Simulation summary

crystal; symmetry; functional; net magnetic moment μ [μ_B/atom]
Pd₃B₂; R3̄c, No. 167; DFT (r2SCAN); 0.00